In2GaAlAs4 (space group I-4) by r2SCAN0 -> calculated smallest direct gap 2.034 eV
MgScHf (space group I4mm) by PET-MAD-S 1.6 (machine-learned potential) -> bulk modulus 55 GPa
IrRhZnSn (space group F-43m), cell parameters taken from IrRhZnGa by r2SCAN -> mean distance to the nearest neighbour 2.597 Å, mean distance from the Sn site to its 8 nearest neighbours 2.597 Å
HfZr3Zn2 (space group P4mm) by PBEsol -> lowest optical phonon at the zone centre (negative if imaginary) 74.22 cm⁻¹
Sr2Cd4AlInSi2 (space group C2), at 1.5 GPa by HSE06 -> volume 23 Å³/atom
RbLaO2 (space group R3m), on the lattice of CsLaO2 by HSE06 -> calculated band gap 4.4 eV
Heusler ScNi2In by PBEsol -> density of states within about 0.2 eV of the Fermi level 0.604 states/eV per atom, mean Fermi velocity 4.940 10⁵ m/s
MgAlIn2 (space group I-4m2), ε_biax = -3% in the (001) plane by TM -> volume 21 Å³/atom
Cu6In2N (space group Fm-3m) by PET-OMat-S (machine-learned potential) -> lowest optical phonon at the zone centre (negative if imaginary) 50.24 cm⁻¹
Hf2RhAu3 (space group P4mm), uniaxial strain ε = +1% along [110] by HSE06 -> calculated band gap 0.0 eV
SrCu2Te2 (space group P-3m1) by PBEsol (remark: doubtful) -> mean electron effective mass 0.18 m_e
KGaO2 (space group P63/mmc) by LDA -> formation energy -2.0 eV/atom